Computed values

r2SCAN meta-GGA run on Pd8TaIn7 (I4mm), close pair (remark: doubtful) finished: pair interaction energy (negative = attractive) = -0.254 eV
MS0 run on Ta2Mo2SSe6I (Pm), close pair (remark: doubtful: it includes the strain energy of another functional's geometry) finished: pair interaction energy (negative = attractive) = 0.257 eV